DFT results

compound & symmetry & system & theory & cell volume per atom [Å3/atom] \\
\hline
B7N4P3 & R3m & +1.5% (0001) biaxial strain & DFT (PBEsol) & 8.4 \\